| Crystal | Space group | Functional | Average distance d_avg from Cd to the 2 nearest atoms [Å] |
|---|---|---|---|
| Cd2P3 | C2/m, no. 12 | PBEsol | 2.628 |